First-principles data

compound  case  theory  remark  result
a free-standing (110) film of 2 cation layers cut from tetragonal (P42/nmc) Hf0.5Zr0.5O2  indexed on a 3.6 × 3.6 × 5.2 Å cell, Hf and Zr in alternate planes, in-plane lattice relaxed, with areas as cut, bare  r2SCAN on r2SCAN+rVV10 geometries  not checked against measurements; the film left that phase as it relaxed, and what it became depends on the search  slab energy in excess of the bulk crystal divided by the total area of both surfaces 0.732 J/m^2; total energy relative to the bulk m-phase (P21/c) 713.0 meV per cation; size of the vacuum-level shift from one face to the other 0.00 eV
vacuum-separated ZrO₂ (001) slab containing 2 cation planes and constructed from the non-centrosymmetric orthorhombic structure (space group Pca2_1)  polar axis ∥ c, 1×2 cell (53 Å²), 1 O²⁻ per cell adsorbed on the (+) face and as many removed from the (−) face, signs from as-cut P  PBEsol on r2SCAN+rVV10 geometries  not checked against measurements; the film left that phase as it relaxed, and what it became depends on the search  slab energy in excess of the bulk crystal divided by the total area of both surfaces 1.070 J/m^2; total energy relative to the bulk m-phase (P21/c) 943.9 meV per cation; ΔE_vac (P+ surface minus P− surface) 0.00 eV